Simulation summary

ScMo3N6 (scandium molybdenum nitride) (space group P63/mcm) by r2SCAN => average volume per atom 10 A^3/atom
K2In3Sn2B4N4 (space group P-6m2) by r2SCAN => dominant facet family's share of the equilibrium crystal shape (ECS) area 93 %, elongation of the equilibrium morphology 1
AgTaF6 (silver tantalum fluoride) (space group P42/mcm) by r²SCAN, harmonic => lowest Γ-point optical phonon frequency (r2SCAN, negative if imaginary) -32 1/cm, ω_max(Γ) (r2SCAN, no LO-TO splitting) 691 1/cm, lowest r2SCAN phonon frequency at zone-boundary points q = G/2 (negative if imaginary) -41 1/cm, max. imag. phonon freq. (r2SCAN, listed as negative, 0 if none) -41 1/cm, maximum phonon frequency (r2SCAN) 691 1/cm
(VO)2(SO4)2·H2O (space group P-1) by r²SCAN+U+rVV10 => largest local moment 0.73 μ_B, magnetic polarization J 0.11 T, ferromagnetic stabilization energy relative to the lowest competing magnetic order 1 meV per magnetic atom
Er6Pd2Si (erbium palladium silicide) (space group P-62m) by BEEF-vdW => average volume per atom 25 A^3/atom
Ga3Zr8Si5Te8(001) (space group Pm) by r2SCAN => surface energy σ 0.1 J m-2
Sc3Ti3N5 (scandium titanium nitride) (space group R3m) by r2SCAN => ΔEf -1.9 eV atom⁻¹
Ni3Pt4Al intermetallic (space group P4/mmm) by r2SCAN => calculated density 15.32 g/cm^3, energy of cohesion 5.41 eV atom⁻¹
In2Al3As5 (indium aluminum arsenide) (space group Pmn21) by r²SCAN+rVV10 => calculated density 4.60 g/cm^3, ΔE vs. competing phases 18 meV atom⁻¹, energy of cohesion 3.67 eV atom⁻¹
Ba3Ni2PtO9 (space group P63/mmc) by r²SCAN+U => magnetic moment per atom 0.0 μ_B/atom
Be5Sb2Te4 (space group Pnma) by r²SCAN+rVV10 => average volume per atom 23 A^3/atom
TbAlSi2 (terbium aluminum silicide) (space group P-3m1) by r2SCAN => minimum anti-site pair energy 1.03 eV
NbFeAl (space group Imma) by r2SCAN => vF (rms) 1.92 10⁵ m/s, plasma frequency for light polarized along a 1.84 eV, ωp (E ∥ b) 2.18 eV, ωp (E ∥ c) 2.03 eV
Cs2NdDySe2S2 (space group Pm) by HSE06 (remark: 4f levels left out) => calculated minimum direct band gap 2.67 eV, calculated SOC-corrected band gap 2.55 eV
Pb7LaGdTh7Cl48 (space group P1) by r²SCAN+rVV10 => G-modulus 12 GPa, E-modulus 31 GPa
TlZr3Te2 (thallium zirconium telluride) (space group P4/mmm) by r2SCAN => magnetic moment per atom 0.0 μ_B/atom
Ag2Ga2Te3S (space group C2) by r²SCAN+rVV10 => G-modulus 17 GPa, E-modulus 46 GPa
PrHSe (space group P63/mmc) by r2SCAN => elongation of the equilibrium morphology 1.41, flatness of the crystal's equilibrium form 1, dominant facet family's share of the equilibrium crystal shape (ECS) area 55 %, area-weighted mean surface energy from the Wulff construction 0.82 J m-2, energy of formation for a particle 5 nanometres in size -1.540 eV atom⁻¹, sphericity of the Wulff shape 0.93
RbAt (space group Pm-3m) by r²SCAN+rVV10 => ΔEf -1.5 eV atom⁻¹
Ba2Sr3BiCuTi5O18 (space group P3) by r2SCAN => average volume per atom 12 A^3/atom
La2NSeF(11-1) (space group P21/m) by r2SCAN => surface energy σ 0.5 J m-2
Ge5O(AsO4)6 (space group R-3) by r²SCAN+rVV10 => DOS effective mass of electrons mde 0.48 m_e, density of states effective mass of holes mdh 6.43 m_e, minimum interband spacing to the next-higher band over near-edge electron states 1.62 eV, minimum directional electron effective mass 0.47 m_e, effective electron mass mn* in the direction of largest mass 0.52 m_e, energy of the lowest opposite-spin conduction state above the conduction band minimum 0.00 eV
Pt2CuB (platinum copper boride) (space group P63/mmc), (10-12) surface plane by r2SCAN => surface energy σ 1.4 J m-2
LaNi6Ge4 (lanthanum nickel germanide) (space group P-6m2), (10-10) surface plane, no spin by r2SCAN => surface energy σ 1.5 J m-2
Ba2SnSiAs4 (space group C2/c) by r2SCAN => bulk modulus B0 43 GPa
Mg5Zn2O7 (magnesium zinc oxide) (space group Cmc21), (310) surface plane by r2SCAN => surface energy σ 1.4 J m-2
CaY3CuAu3Si4 (space group P-6m2) by r2SCAN => magnetic moment per atom 0.0 μ_B/atom
Hf3NiPt2 intermetallic (space group Pnma), (001) surface plane, no spin by r2SCAN => surface energy σ 1.9 J m-2
SrCu2Si (strontium copper silicide) (space group P63/mmc) by r2SCAN => charge-current spin polarization Pj (majority spin positive) 0.00 %, lowest intraband plasma frequency over all polarization directions 3.23 eV, plasma frequency maximized over polarization directions 5.68 eV, electron mean free path–resistivity product λρ_0 15.9 10⁻¹⁶ Ω m², ρλ along the best axis 13.0 10⁻¹⁶ Ω m², ρλ figure of merit along the least favorable axis 28.6 10⁻¹⁶ Ω m²
YSc2Mg12Si (yttrium scandium magnesium silicide) (space group P21/m) by r2SCAN => average volume per atom 23 A^3/atom
Mg12Zn7Al2 (space group P-3), (0001) surface by the study of adsorption in HSE06+D4 (starting from r²SCAN's structures) => E_ads(Cl) from HSE06+D4 -1.84 eV, E_ads of OH (HSE06+D4) -1.62 eV, HSE06-D4 adsorption energy of Cl relative to that of OH -0.22 eV
Mn4Ni7Ge6 (space group Im-3m) by r2SCAN => ΔEf -0.3 eV atom⁻¹